First-principles data

compound & symmetry & system & theory & remark & result \\
\hline
Hf5In(10-10) surface & P-62m, no. 189 & 9.4 Å slab & DFT-r2SCAN & - & mean distance to the nearest neighbour 3.003 Å; distance between the film's outermost nuclei 7.593 Å; shortest distance between two atoms 2.967 Å \\
NbRuP(001) surface & Pnma, no. 62 & 7.1 Å slab & BEEF-vdW & - & work function 4.31 eV \\
Ga2AlAsSb2 & Pm, no. 6 & In incorporated on the Ga sublattice (site 1 of 4), 1 in every 8 substituted & DFT-r2SCAN & - & substitution energy 0.34 eV \\
Hf6TiN7 & R-3m & - & PET-MAD-S 1.6 (machine-learned potential) & - & formation energy -1.91 eV/atom \\
Ag3PTe4 & Pmn2_1, no. 31 & - & DFT-PBEsol & - & bulk modulus 45 GPa \\
Co9B2Ge4 & I-42m & neutral B vacancy, 30-atom cell, from the pure elements & DFT-r2SCAN & - & formation energy 1.98 eV \\
GaAl4BN6 & P3, no. 143 & O incorporated on the N sublattice (site 1 of 4), 1 in every 18 substituted & WC & - & calculated widest gap near the Fermi level 3.174 eV; calculated gap between filled and empty levels 0.018 eV \\
LaNbPO(100) surface & P4/nmm, no. 129 & 12.0 Å slab & HISS & - & work function 3.50 eV \\
n = 2 Ruddlesden–Popper Sr3Ti2O7 & - & Mg incorporated on the Ti sublattice, 1 in every 8 substituted & DFT-HSE06 & doubtful: it includes the strain energy of another functional's geometry & substitution energy 7.45 eV \\
Au5Cu2(001) surface & C2/c, no. 15 & 7.3 Å slab & DFT-r2SCAN & doubtful: the cells may differ in a second way, such as a distortion that only some of them made, so their differences needn't come from the stated change & work function 4.90 eV \\
rock salt gallium(II) telluride & - & Ge incorporated on the Ga sublattice, 1 in every 27 substituted & r2SCAN+SOC & doubtful: it includes the strain energy of another functional's geometry & substitution energy 0.54 eV \\
Be2Ge2PAs3 & C2, no. 5 & - & DFT-PBEsol & - & elastic Debye temperature 431.7 K \\
Ag4HgGe2S7 & Cc, no. 9 & Mn incorporated on the Ag sublattice (site 2 of 4), 1 in every 8 substituted & DFT-r2SCAN & - & lattice constant a 18.05 Å; lattice constant b 6.794 Å; lattice constant c 10.41 Å; mean distance from the doped site to its 4 nearest neighbours 2.402 Å; change in volume per atom 0.409 % \\
HfZrO3 & C2/m & - & DFT-r2SCAN & - & density 8.126 g/cm³; mean distance to the nearest neighbour 2.164 Å; lattice constant a 5.549 Å; lattice constant b 9.164 Å; lattice constant c 5.374 Å; β of the conventional cell 108.1 ° \\
SrMg2As2(11-20) surface & P-3m1, no. 164 & 13.2 Å slab & DFT (LDA) & - & calculated smallest direct gap 1.127 eV \\
CaPdPtAu4 & I-4m2 & - & HISS+SOC & - & volume 18.5 Å³/atom \\
Y4Ru3Ni(100) surface & I4/mmm, no. 139 & 9.5 Å slab & HISS & - & calculated band gap 0.00 eV \\
ScGaAlInN4 & Pm, no. 6 & - & PET-OMat-S+D3(BJ) (machine-learned potential) & - & volume 12.9 Å³/atom \\
VPd2Ag & P4/mmm, no. 123 & - & MS-B86bl & - & density of states within about 0.4 eV of the Fermi level 0.840 states/eV per atom \\
Cu8Sb(100) surface & I4/mmm, no. 139 & 7.8 Å slab & r2SCAN+SOC & doubtful & work function 4.29 eV \\
Ba2IrO6(110) surface & Fm-3m, no. 225 & 11.4 Å slab & DFT-PBEsol & - & work function 5.34 eV \\
CsB3H3 & Fm-3m & neutral Cs interstitial, 28-atom cell, from the pure elements & r2SCAN+D3(BJ) & doubtful: it includes the strain energy of another functional's geometry & formation energy 3.91 eV \\
V8Pt(101) surface & I4/mmm, no. 139 & 8.6 Å slab & DFT-r2SCAN & - & surface energy 2.86 J/m2 \\
RhNiCu2(100) surface & I-4m2, no. 119 & 5.5 Å slab & DFT (LDA) & doubtful: it includes the strain energy of another functional's geometry & surface energy 2.68 J/m2 \\